DFT results

With SevenNet-l3i5 (machine-learned potential), we obtain for Sn₃Ba₂O₈ [C2/m] (-1.5% (001) biaxial strain) (remark: without LO-TO splitting) a highest Γ-point phonon frequency of 583 1/cm.
With DFT-HSE06, we obtain for CuPt [Pm3̄m] (remark: without LO-TO splitting) a highest Γ-point phonon frequency of 213 1/cm.
Calculations on CoI₃ [R3̄] (pressurized to 6 GPa) with r²SCAN+rVV10 (remark: without LO-TO splitting) yield a highest Γ-point phonon frequency of 263 1/cm.
Calculations on K3ClBr2 [P-3m1] (at 0.5 GPa) with DFT-r2SCAN (remark: without LO-TO splitting) yield a highest Γ-point phonon frequency of 174 1/cm.
With DFT-r2SCAN, we obtain for Ba2ZnTe2F2 [P-4m2] (+2.25% shear strain between [001] and [100]) (remark: without LO-TO splitting) a highest Γ-point phonon frequency of 259 1/cm.
Calculations on Zn₅CdS₃Te₃ [P3m1] with DFT-PBEsol (remark: without LO-TO splitting) yield a highest Γ-point phonon frequency of 321 1/cm.
Calculations on BBr3 [P63/m] with r²SCAN+D3(BJ) (remark: without LO-TO splitting) yield a highest Γ-point phonon frequency of 792 1/cm.
Calculations on Hg₂Ge₂P₃Sb [C2] (in the Hg₂Ge₂P₃As lattice) with DFT-PBEsol (remark: without LO-TO splitting) yield a highest Γ-point phonon frequency of 388 1/cm.
Calculations on PbBaSO₆ [P312] with WC (remark: without LO-TO splitting) yield a highest Γ-point phonon frequency of 674 1/cm.
With DFT-r2SCAN, we obtain for Hf₂PbC (hafnium lead carbide) [P6₃/mmc] (remark: without LO-TO splitting) a highest Γ-point phonon frequency of 584 1/cm.
Calculations on Zn6S5Te [Cm] (+2% uniaxial strain along [010]) with DFT-PBEsol (remark: without LO-TO splitting) yield a highest Γ-point phonon frequency of 333 1/cm.
Calculations on alpha-Bi2SeO5 [Aem2] (+1.6% biaxial strain in the (100) plane) with r²SCAN+D3(BJ) (remark: without LO-TO splitting) yield a highest Γ-point phonon frequency of 816 1/cm.
With DFT-PBEsol, we obtain for Cd₂Sn₂As₂BiSb [C2] (pressurized to 0.5 GPa) (remark: without LO-TO splitting) a highest Γ-point phonon frequency of 203 1/cm.
With DFT-PBEsol, we obtain for ZrHfLa₂O₇ [Cm] (pressurized to 15 GPa) (remark: without LO-TO splitting) a highest Γ-point phonon frequency of 695 1/cm.
With DFT-PBEsol, we obtain for TaTi₂Ge₃ [P2/m] (remark: without LO-TO splitting) a highest Γ-point phonon frequency of 269 1/cm.
With DFT-PBEsol, we obtain for Ba₄GeS₅ [I4] (pressurized to 2 GPa) (remark: without LO-TO splitting) a highest Γ-point phonon frequency of 282 1/cm.